DFT results

Task: estimate the r2SCAN+D3(BJ) result for an atomically thin sheet of CuO2 (#166) (thickness 1 layer).
Answer: DOS within ~0.2 eV of E_F 1.539 states/eV per atom